compound	system	method	remark	result
free-standing rutile (P42/mnm) TiO<sub>2</sub>(001) slab with 10 cation layers	2×2 cell, with 8 HF taken up on each face per 84 Å² cell	LDA on r²SCAN+rVV10 geometries	not checked against measurements	E<sub>surf</sub> (mean of both faces, relative to the crystal and free HF at 0 K) -1.31 J m-2; ΔE per adsorbed HF with respect to the clean film (negative when adsorption is favored) -1.900 eV
zincblende gallium arsenide	V<sub>Ga</sub>–B<sub>Ga</sub> pair, charge -1, spin 1, about Cs symmetry	hybrid DFT (HSE06)	-	total arsenic spin population 1.73 electrons; total boron spin population 0.01 electrons; total gallium spin population 0.26 electrons